We ran r2SCAN+rVV10 on aminobenzene on an otherwise adsorbate-free Cu(111) facet (not dissociated, surface concentration 1.14E14 cm-2) and found that its shortest bond from adsorbate N to surface Cu is 2.21 Å and its largest change in C-N bond length on adsorption is 0.020 Å.